DFT results

SrAgO2 (P4/mmm), +1.6% uniaxial strain along [001], other dimensions held / hybrid DFT (HSE06) (remark: without LO-TO splitting) / ω_max(Γ) 557 cm⁻¹